[PBEsol] Sn2Si5Ge7 (Imm2, no. 44), Imm2 ordered phase, 29% dissimilar pairs: Hill shear modulus = 46.25 GPa, VRH Young's modulus = 113.8 GPa, ν (Hill average) = 0.230, empirically predicted hardness HV = 6.984 GPa, longitudinal sound velocity vl (polycrystalline) = 5.381 km/s, transverse sound velocity vt of the polycrystalline aggregate = 3.187 km/s
[r2SCAN+D3(BJ)] rock-salt strontium oxide (Fm-3m, no. 225): Hill shear modulus = 61.93 GPa, VRH Young's modulus = 153.0 GPa, C11 = 194.0 GPa, C12 = 47.57 GPa, C44 = 55.35 GPa [measured: shear modulus 59 GPa (rocksalt), Young's modulus 143 GPa (cubic, polycrystal, 293 K), C11 173 GPa (NaCl type, single crystal, 298 K), C12 43.5 GPa (rock salt, single crystal), C44 55.6 GPa (298 K)]
[MACE-MPA-0 (machine-learned potential)] Pt6PbMgO8 (Pm-3, no. 200): Hill shear modulus = 61.23 GPa, VRH Young's modulus = 165.3 GPa, C11 = 268.1 GPa, C12 = 142.0 GPa, C44 = 60.05 GPa
[PET-OMat-S (machine-learned potential)] Cr3TiN4 (Pm-3m, no. 221): Hill shear modulus = 117.1 GPa, VRH Young's modulus = 304.2 GPa, C11 = 515.3 GPa, C12 = 121.5 GPa, C44 = 81.52 GPa, ν (Hill average) = 0.299
[SevenNet-0 (machine-learned potential)] Nb4CN3 (Cmmm): Hill shear modulus = 75.08 GPa, VRH Young's modulus = 206.9 GPa, ν (Hill average) = 0.378, longitudinal sound velocity vl (polycrystalline) = 6.950 km/s, transverse sound velocity vt of the polycrystalline aggregate = 3.083 km/s, Debye temperature from elastic constants = 463.2 K
[SevenNet-l3i5 (machine-learned potential)] AlInO3 (Pm-3m, no. 221): Hill shear modulus = 85.78 GPa, VRH Young's modulus = 224.0 GPa, C11 = 294.6 GPa, C12 = 140.9 GPa, C44 = 92.30 GPa, ν (Hill average) = 0.306
[LDA] SnSi3 (R-3m): Hill shear modulus = 46.91 GPa, VRH Young's modulus = 117.4 GPa, C11 = 149.0 GPa, C12 = 50.53 GPa, C13 = 39.64 GPa, C33 = 150.8 GPa
[PBEsol] BaHF (barium hydride fluoride) (F-43m, no. 216): Hill shear modulus = 23.44 GPa, VRH Young's modulus = 60.02 GPa, C11 = 73.12 GPa, C12 = 31.84 GPa, C44 = 25.51 GPa
[PBE] K4GeCS6 (P-62m, no. 189): Hill shear modulus = 6.92 GPa, VRH Young's modulus = 18.39 GPa, ν (Hill average) = 0.329, longitudinal sound velocity vl (polycrystalline) = 3.645 km/s, transverse sound velocity vt of the polycrystalline aggregate = 1.839 km/s
[PBE] ZnGeN2 (zinc germanium nitride) (R3m, no. 160): Hill shear modulus = 73.73 GPa, VRH Young's modulus = 189.0 GPa, C11 = 259.6 GPa, C12 = 107.4 GPa, C13 = 69.55 GPa, C33 = 288.9 GPa
[SevenNet-l3i5 (machine-learned potential)] Zn7S6Se (R3m, no. 160): Hill shear modulus = 28.44 GPa, VRH Young's modulus = 74.93 GPa, C11 = 114.1 GPa, C12 = 49.28 GPa, C13 = 41.56 GPa, C33 = 122.2 GPa
[PET-OMAD-S (machine-learned potential)] Zn3Cd3BeSe7 (R3m, no. 160): Hill shear modulus = 21.97 GPa, VRH Young's modulus = 58.44 GPa, C11 = 86.49 GPa, C12 = 39.94 GPa, C13 = 38.68 GPa, C33 = 111.7 GPa
[PET-OMAD-S (machine-learned potential)] SnGeS2 (R3m, no. 160): Hill shear modulus = 20.73 GPa, VRH Young's modulus = 54.59 GPa, C11 = 97.60 GPa, C12 = 30.09 GPa, C13 = 34.50 GPa, C33 = 62.31 GPa
[PET-MAD-S 1.6 (machine-learned potential)] InTl2Br3 (Cmmm, no. 65): Hill shear modulus = 7.93 GPa, VRH Young's modulus = 21.07 GPa
[PET-OMAD-S (machine-learned potential)] NbTaCu2S6 (Pmc2_1, no. 26): Hill shear modulus = 24.58 GPa, VRH Young's modulus = 63.11 GPa
[PET-OMat-S (machine-learned potential)] Sn2Cu3In2 (C2/m, no. 12) (remark: doubtful): Hill shear modulus = 18.85 GPa, VRH Young's modulus = 51.52 GPa, ν (Hill average) = 0.367, longitudinal sound velocity vl (polycrystalline) = 3.390 km/s, transverse sound velocity vt of the polycrystalline aggregate = 1.556 km/s, Debye temperature from elastic constants = 192.2 K